Simulation summary

Formula; Symmetry; Theory; Result
CaCu3Sn2; C2/m, monoclinic; r2SCAN; density of states at the Fermi level with spin-orbit coupling 0.35 per eV per atom
LiInTeSe; Cc, monoclinic; r2SCAN+rVV10 shifted to the HSE06 gap; "589 nm refractive index along an indicatrix axis inclined at 21° to a 2.71; refractive index for 589 nm light polarised parallel to the b-axis 2.73; principal refractive index at 589 nm (axis inclined 14° to c) 2.78"
Ba2Ni5Ge3; Ibam, orthorhombic; r2SCAN; "Ba 5d projected DOS at the Fermi level (states/eV per Ba atom) 0.42; Ni 3d projected DOS at the Fermi level (states/eV per Ni atom) 0.70; Ge 4s projected DOS at the Fermi level (states/eV per Ge atom) 0.027; Ge 4p projected DOS at the Fermi level (states/eV per Ge atom) 0.54"
MnCoAs2; Pnnm, orthorhombic; r2SCAN; "Drude plasma energy ħΩ_p 5.05 eV; Fermi velocity vF (rms) 6.70 ×10⁵ m/s; resistivity–mean free path product (ρλ) 13.6 ×10⁻¹⁶ Ω m²; minimum plasma frequency 4.96 eV; largest principal plasma frequency 5.12 eV; resistivity × MFP along the best axis 13.2 ×10⁻¹⁶ Ω m²"
YRhPt4; Cmmm, orthorhombic; r2SCAN; calculated band-gap energy 0.00 eV
SrNi4Sn6; I-42m, tetragonal; r2SCAN; "Ni–Sn nearest-neighbor distance 2.51 Å; Sr–Ni nearest-neighbor distance 3.36 Å"
CrCoGe; P63/mmc; r2SCAN; "Cr 3d projected DOS at the Fermi level (states/eV per Cr atom) 0.67; Co 3d projected DOS at the Fermi level (states/eV per Co atom) 1.06; Ge 4s projected DOS at the Fermi level (states/eV per Ge atom) 0.037; Ge 4p projected DOS at the Fermi level (states/eV per Ge atom) 0.26"
Cs4NaAu3; Pmm2, orthorhombic; r2SCAN; "Vzz(Na) 0.88 ×10²¹ V/m²; asymmetry parameter of the electric field gradient at Na 0.77; size of the Na NMR quadrupolar coupling CQ 2.21 MHz; max. NQR freq. (Na) 1.21 MHz"
C4H5CoN9; P21/c, monoclinic; r2SCAN+rVV10; "Vzz(Co) -11.7 ×10²¹ V/m²; asymmetry parameter of the electric field gradient at Co 0.50; size of the Co NMR quadrupolar coupling CQ 119 MHz; max. NQR freq. (Co) 24.9 MHz"
Mn11Fe(PO4)12; Pm, monoclinic; r2SCAN+U shifted to the HSE06 gap; "589 nm refractive index along an indicatrix axis inclined at 4° to a 1.85; refractive index for 589 nm light polarised parallel to the b-axis 1.98; index of refraction at 589 nm almost perpendicular to the ab-plane 1.99"
ScAgAuZn; F-43m, cubic; r2SCAN; bulk modulus 111 GPa
SrZn2Ga3; P6/mmm; r2SCAN; "Sr 4d projected DOS at the Fermi level (states/eV per Sr atom) 0.34; Zn 3d projected DOS at the Fermi level (states/eV per Zn atom) 0.012; Ga 4s projected DOS at the Fermi level (states/eV per Ga atom) 0.10; Ga 4p projected DOS at the Fermi level (states/eV per Ga atom) 0.33"